PBEsol predicts that L12 Fe$_{3}$Ni (Pm$\bar{3}$m) (P = 3 GPa) has a density of states within about 0.2 eV of the Fermi energy of 1.105 states/eV per atom, a mean Fermi speed of 2.767 10⁵ m/s, a spin polarization near the Fermi level of -67.28 % and a largest local spin magnetic moment μ$_{spin}$ of 2.651 Bohr magnetons. HSE06 predicts that ClMn$_{2}$P (Cm) ((001)-plane biaxial strain: +2.4%) has a magnetization M of 0.00 μ_B/atom. r2SCAN gives GeSi3C3Sn (Pm) a density of states within about 0.4 eV of the Fermi energy of 0.065 states/eV per atom. PBE predicts that alpha-ClCs ((001)-plane biaxial strain: +0.5%) has a density ρ of 3.726 g/cc, a mean nearest-neighbour distance of 3.653 Å, a shortest Cl nearest-neighbour distance of 3.653 Å, a longest Cl–neighbour distance in the first coordination sphere of 3.653 Å and an out-of-plane strain normal to (001) of -0.163 %. Measurements on unstrained ClCs (cubic, Pm-3m) find a density of 3.97 g/cm³. r2SCAN predicts that MgTl$_{2}$FeF$_{6}$ (magnesium thallium iron fluoride) (Cmmm) has a largest local spin magnetic moment μ$_{spin}$ of 3.720 Bohr magnetons. HSE06 predicts that La$_{2}$TiMnS$_{6}$ (lanthanum titanium manganese sulfide) (Fm$\bar{3}$m) has a largest local spin magnetic moment μ$_{spin}$ of 4.015 Bohr magnetons. PBEsol predicts that CPbSnTi (Pmm2) (using the TiMoCSn cell parameters) has a calculated electronic band gap of 0.00 eV. TPSS predicts that CuAsF4 (R-3m) has an effective mass of electrons of 1.13 m₀. PET-OMat-S (machine-learned potential) gives GeSi$_{3}$TaTi (C2) (P = 3 GPa) a volume of 14.6 Å³/atom. LDA predicts that ScLuAl2O6 (P-3m1) has an effective mass of electrons of 0.43 m₀. PBEsol gives C$_{3}$Ge$_{2}$Si$_{4}$Zr (P3m1) a volume of 13.8 Å³/atom. r2SCAN+rVV10 gives SnO (tin oxide) (Pmn2$_{1}$) ((010)-plane biaxial strain: -1%) (remark: without LO-TO splitting) a highest Γ-point phonon frequency of 526 cm⁻¹.